Computed values

We ran r²SCAN on Mo2In (P-3m1) and found that its net moment is 0.00 μB/atom.

We ran r2SCAN+rVV10 on Y$_{3}$H$_{2}$ (P$\bar{3}$m1, trigonal) and found that its volume is 20.9 Å³/atom.